{"formula": "HfO2-Ta2O5 glass (29.9 mol% Ta2O5, balance HfO2)", "xc": "r2SCAN+rVV10", "remark": "a learned potential made the glass", "mean Born charge (Hf) [e]": 5.21, "mean Born charge (O) [e]": -2.49, "mean Born charge (Ta) [e]": 5.92}
{"formula": "amorphous Hf54Zr26Al15La5 oxide", "xc": "r2SCAN+rVV10", "remark": "a learned potential made the glass", "mean Born charge (Al) [e]": 2.96, "mean Born charge (Hf) [e]": 4.95, "mean Born charge (La) [e]": 4.30, "mean Born charge (O) [e]": -2.45, "mean Born charge (Zr) [e]": 5.02}
{"formula": "Al2O3-SiO2-P2O5 glass (31.5 mol% Al2O3 and 8.4 mol% P2O5, balance SiO2)", "xc": "r2SCAN+rVV10", "remark": "a learned potential made the glass", "mean Born charge (Al) [e]": 2.74, "mean Born charge (O) [e]": -1.65, "mean Born charge (P) [e]": 3.53, "mean Born charge (Si) [e]": 3.19}
{"formula": "amorphous Hf59Zr35Ba6 oxide", "xc": "r2SCAN+rVV10", "remark": "a learned potential made the glass", "mean Born charge (Ba) [e]": 2.90, "mean Born charge (Hf) [e]": 4.96, "mean Born charge (O) [e]": -2.52, "mean Born charge (Zr) [e]": 5.06}
{"formula": "P2O5/Y2O3-doped SiO2 glass (10.5 mol% P2O5 and 6.4 mol% Y2O3)", "xc": "r2SCAN+rVV10", "remark": "a learned potential made the glass", "mean Born charge (O) [e]": -1.65, "mean Born charge (P) [e]": 3.54, "mean Born charge (Si) [e]": 3.28, "mean Born charge (Y) [e]": 3.53}
{"formula": "Hf0.46Zr0.34Mg0.12Sr0.08OxNy glass (N/(N+O) = 0.06)", "xc": "r2SCAN+rVV10", "remark": "a learned potential made the glass", "mean Born charge (Hf) [e]": 4.93, "mean Born charge (Mg) [e]": 2.16, "mean Born charge (N) [e]": -3.16, "mean Born charge (O) [e]": -2.50, "mean Born charge (Sr) [e]": 2.66, "mean Born charge (Zr) [e]": 4.97}
{"formula": "Se57Ge26Sb17 glass", "xc": "r2SCAN+rVV10", "remark": "a learned potential made the glass", "mean Born charge (Ge) [e]": 2.29, "mean Born charge (Sb) [e]": 2.56, "mean Born charge (Se) [e]": -1.80}
{"formula": "amorphous Sn79Si13Zn8 oxide", "xc": "r2SCAN+rVV10", "remark": "a learned potential made the glass", "mean Born charge (O) [e]": -1.99, "mean Born charge (Si) [e]": 3.40, "mean Born charge (Sn) [e]": 4.06, "mean Born charge (Zn) [e]": 2.26}
{"formula": "Si0.75Ti0.25O2 glass", "xc": "r2SCAN+rVV10", "remark": "a learned potential made the glass", "mean Born charge (O) [e]": -1.78, "mean Born charge (Si) [e]": 3.45, "mean Born charge (Ti) [e]": 3.89}
{"formula": "Si0.87Al0.13OxNy glass (N/(N+O) = 0.61)", "xc": "r2SCAN+rVV10", "remark": "a learned potential made the glass", "mean Born charge (Al) [e]": 2.79, "mean Born charge (N) [e]": -2.29, "mean Born charge (O) [e]": -1.93, "mean Born charge (Si) [e]": 3.26}
{"formula": "Al2O3-doped HfO2 glass (11.1 mol% Al2O3)", "xc": "r2SCAN+rVV10", "remark": "a learned potential made the glass", "mean Born charge (Al) [e]": 3.05, "mean Born charge (Hf) [e]": 4.90, "mean Born charge (O) [e]": -2.39}
{"formula": "SiO2-MgO-GeO2 glass (20 mol% MgO and 14 mol% GeO2, balance SiO2)", "xc": "r2SCAN+rVV10", "remark": "a learned potential made the glass; the cells have voids", "mean Born charge (Ge) [e]": 3.20, "mean Born charge (Mg) [e]": 2.01, "mean Born charge (O) [e]": -1.65, "mean Born charge (Si) [e]": 3.21}